Within r²SCAN, Mg3MnNi8 in R3m is found to have a bulk modulus of 143 GPa. Within r²SCAN+rVV10, Ta2NiAs in P21/m is found to have a bulk modulus of 231 GPa. TaNi6In in P6_3/mmc, #194 was studied in r²SCAN, where its bulk modulus equals 210 GPa. Ti4Al2ON in P-3m1 was studied in r²SCAN, where its bulk modulus equals 167 GPa. SrAl2Se4 in Cccm, #66 was studied in r²SCAN+rVV10, where its bulk modulus equals 37 GPa. DyZr3Ir2 in Fd-3m, #227 was studied in r²SCAN, where its bulk modulus equals 114 GPa. Within r²SCAN, Ca2AlGe3 in Pnma, #62 is found to have a bulk modulus of 54 GPa. Within r²SCAN, Ti3Cu2O in P4_132, #213 is found to have a bulk modulus of 164 GPa. Within r²SCAN, Ni2PdSe2 in I4/mmm, #139 is found to have a bulk modulus of 103 GPa. Cs4KLiGa2F12 in R-3m, #166 was studied in r²SCAN, where its bulk modulus equals 36 GPa. Hf4GaGe in I422, #97 was studied in r²SCAN, where its bulk modulus equals 134 GPa. Ca3Ge2P4 in P2_1/c, #14 was studied in r²SCAN+rVV10, where its bulk modulus equals 60 GPa.